Compound; Space group; Case; Theory; WF [eV]; experiment
TaN (tantalum mononitride); P63/mmc, no. 194; (10-10) surface plane, slab thickness = 5.0 Å; vdW-DF-C09; 4.2; TaN (phase not stated): work function 4.3 eV (film, approximate, gate metal)
NiCuTe2; -; slab cut parallel to the (10-10) plane, t ≈ 7 Å, outermost Te atoms replaced with S; DFT (PBE); 5.3; -
(11-20)-oriented TaHfSi2 surface; R-3m, no. 166; slab thickness = 5.5 Å; DFT (PBE); 4.4; -
W4BO; I-4m2; (100) surface, 4.4 Å film; RPBE; 3.9; -
Li; -; (110) film, about 7 Å thick; r2SCAN meta-GGA; 3.4; -
(110)-oriented NiSiAs surface; F-43m, no. 216; slab thickness = 7.9 Å; DFT-LDA; 4.9; -
Co (cobalt); Fm-3m, no. 225; (110) surface plane, slab thickness = 6.1 Å; DFT-LDA; 4.0; Co (fcc, Fm-3m): work function 5 eV
(101)-oriented FeZr2 surface; I4/mcm, no. 140; slab thickness = 6.3 Å; DFT-LDA; 4.0; -